Cs4SeTe [P4/mmm]
functional: r²SCAN
remark: doubtful
reciprocal of the direction-averaged inverse hole effective mass: 2.216 m_0